With r2SCAN, we obtain for an In atom (bonded to 5 O; to 6 O without the defect; 2.38 Å from the defect) at an O vacancy (charge 0; the missing O was bonded to 1 In, 1 Ga and 2 Zn; nearest metals Ga at 1.7 Å, Zn at 1.8 Å, Zn at 2.3 Å, In at 2.4 Å and Zn at 3.2 Å) in InGaZnO4 (amorphous) (remark: such values missed their lab check, which had only other elements; a learned potential made the glass) a quadrupole coupling C_Q of ¹¹⁵In of -287 MHz and a field-gradient asymmetry η of 0.11.